First-principles data

r2SCAN run on HfZrO4 (space group Pc), Fe on Hf's site, net spin 6 μB at charge 0 and 5 μB at charge -1 (remark: the same atoms are lower as another defect; the spin is unsure; the host also self-traps holes; such energies were too low in their lab check) finished: vertical photoionization energy (hole release from charge 0) = 1.23 eV
HSE06 run on BN (space group F-43m), C_B, net spin 0 μB at charge +1 and 1 μB at charge 0 (remark: one charge is never the lowest (negative U); such energies were too low in their lab check) finished: vertical photoionization energy (electron release from charge 0) = 2.59 eV, vertical emission energy if radiative (hole capture at charge 0) = 3.20 eV